ordered Zr0.5Ti0.5N (10-14) surface (space group No. 166) by RPA, on RPBE's structures -> adsorption energy of CO in the random phase approximation -0.52 eV
Sm2Ir2Ge (space group Immm), (112) surface by RPA, on RPBE's structures -> adsorption energy of CO in the random phase approximation -1.41 eV
NdRh2P (010) surface (space group No. 63) by RPA, on RPBE's structures -> adsorption energy of CO in the random phase approximation -1.20 eV
Ti4ON (101) surface (space group No. 109) by RPA, on RPBE's structures -> adsorption energy of CO in the random phase approximation -3.19 eV